Compound	System	Functional	Remark	Net spin on the atom (in its Voronoi cell) [electrons]	Net s spin on the atom (in its PAW sphere) [electrons]	Net p spin on the atom (in its PAW sphere) [electrons]
silicon-I	complex of an aluminum substitutional and a boron substitutional, charge -1, spin 1/2, about C3v symmetry, nucleus: Si with 4 Si at 2.36 to 2.37 Å, 6.11 Å from the atom with the most spin, mean of 3 alike	HSE06 hybrid DFT	probably depends on the cell's size	0.017	0.001	0.008